Simulation summary

| formula | case | theory | remark | desorption energy (E_des) of the etch product [eV] |
|---|---|---|---|---|
| fluorinated monoclinic HfO2(-111) surface at a F coverage of 18.3 nm⁻² | reaction Hf(dmae)2* + 2 F* → Hf vacancy + HfF2(dmae)2(g) (dmae = 2-dimethylaminoethoxide) at a top Hf atom (originally bonded to 6 F; already out on the surface, 6.3 Å from its lattice site), rebuilt surface structure, A_cell = 1.31 nm² | r²SCAN+rVV10 | not checked against measurements; includes a rearrangement of the surface; the last uptake includes an O atom's return to its site; the surface has many rebuilt forms, and lower ones may exist; the surface is metastable, as it has a lower form | 3.91 |
| GaF3 (01-12) facet at its site of sixfold coordination | reaction Ga(HCOO)2* + F* → Ga vacancy + GaF(HCOO)2(g) at a top Ga atom (originally bonded to 6 F), 2.01 nm² surface cell | rev-vdW-DF2//r²SCAN+rVV10 | not checked against measurements; a state may be metastable | 4.43 |